| crystal | space group | system | functional | remark | result | measured |
|---|---|---|---|---|---|---|
| wurtzite gallium arsenide | - | - | HISS | - | computed band gap 1.76 eV | GaAs (cubic, F-43m): band gap = 1.42 eV (direct) |
| InGa₃Sb₂As₂ | R3m, rhombohedral | - | PBEsol | - | elastic constant C33 112.5 GPa; elastic constant C44 27.45 GPa; Poisson's ratio (Hill average) 0.265; Vickers hardness (empirical estimate) 4.684 GPa; longitudinal speed of sound in a polycrystal 4.195 km/s; transverse speed of sound in a polycrystal 2.371 km/s | - |
| lead hexafluorozirconate (PbZrF₆) | Fm3̄m, cubic | - | DD-RSH-CAM | - | computed band gap 9.93 eV | - |
| W₂SeS₂Te | Cm, monoclinic | +0.5% uniaxial strain parallel to [001] | HSE12s | - | computed smallest direct gap 0.847 eV | - |
| pyrite-type SiN₂ | - | uniaxial [110] strain of +1.5%, laterally clamped | r2SCAN | - | static dielectric constant 10.9 | - |
| Hf₂SnSb₃ | P4̄m2, tetragonal | - | r2SCAN | - | phonon-limited resistivity at 300 K 36.5 μΩ cm | - |
| Cd₅HgTe₆ | P31m, trigonal | - | SevenNet-l3i5 (machine-learned potential) | - | transverse speed of sound in a polycrystal 1.394 km/s; elastic Debye temperature 140.8 K | - |
| MgTiIrPt | I4̄m2, tetragonal | - | AM05 | - | density of states within about 0.2 eV of the Fermi level 0.300 states/eV per atom; mean Fermi velocity 6.189 10⁵ m/s | - |
| Au₂AgCu | Cmmm, orthorhombic | - | r2SCAN | - | electron-phonon coupling constant λ 0.252; electrons' mean free path at 300 K 25.16 nm | - |
| Cd2BN2Cl | C2/c | - | r2SCAN-L | - | electron effective mass 0.42 electron masses | - |
| Ba2SrTiSn2O9 | P-3m1 | - | SevenNet-l3i5 (machine-learned potential) | - | bulk modulus 149 GPa | - |
| MgHg4Se5 | R3m | - | r2SCAN | - | density 7.023 g/cm³; mean distance to the nearest neighbour 2.647 Å; lattice constant a 4.346 Å; lattice constant c 52.97 Å; mean distance from the Hg site to its 4 nearest neighbours 2.672 Å | - |
| Cd₄SnTe₅ | Imm2, orthorhombic | - | MACE-MPA-0+D3(BJ) (machine-learned potential) | doubtful: it relaxed to a cell whose proportions differ from the given one's by over 8% | lowest optical phonon at the zone centre (negative if imaginary) 12.94 cm⁻¹ | - |
| Ta₃Mo₃Sb₂ | R32, rhombohedral | - | PET-OMat-S (machine-learned potential) | - | volume 17.6 Å³ per atom | - |
| TiPd₃Si₈ | Pm3̄m, cubic | - | HSE06 | - | density of states within about 0.4 eV of the Fermi level 0.267 states/eV per atom | - |
| BaZnGe | P6̄m2, hexagonal | - | PBEsol | without LO-TO splitting | highest zone-center phonon 197 cm⁻¹ | - |